Q: What does rev-vdW-DF2 give for the band of the antisymmetric Ge-H stretch of GeH3 bonded to Si (one mode per cell) at the reacting site after the step GeH4(g) → GeH3* + H* (at two bonded surface atoms (bare Si and bare Si)) on otherwise H-terminated Si(110) (1.3 nm² per periodic cell) (remark: the product may have lower forms)?
A: The mean length of the stretching bonds is 1.545 Å.